formula	space group	case	method	result
lead tin oxide (Pb₆SnO₈)	Fm3̄m	-	N12	mean atomic volume 18 A^3/atom
W₂VSe₄Te₂	P3m1	-3% isotropic strain within the (0001) plane	rVV10	net spin moment 0.1 μ_B/atom